First-principles data

| Formula | System | Method | Remark | Core-level O 1s binding energy (from the vacuum level of the adsorbate-free surface, calibrated to one measured line) [eV] | Core-level O 1s binding-energy shift (relative to the substrate's own line) [eV] | Initial-state part of the O 1s shift (relative to the substrate's own line) [eV] | Final-state (screening) part of the O 1s shift (relative to the substrate's own line) [eV] |
|---|---|---|---|---|---|---|---|
| bare monoclinic HfO2(-111) | surface O atom (bonded to 3 Hf, and to Ti of the adsorbate; 1.1 Å below the adsorbate-free surface's top heavy atom) beside the adsorbed product of the step Ti(OiPr)4 → Ti(OiPr)3* + OiPr*, coverage 0.76 per nm² | r2SCAN ΔSCF on r2SCAN+rVV10 geometries | its lab check passed, but had no case like this; the product may have lower forms | 535.49 | 0.01 | -0.03 | 0.04 |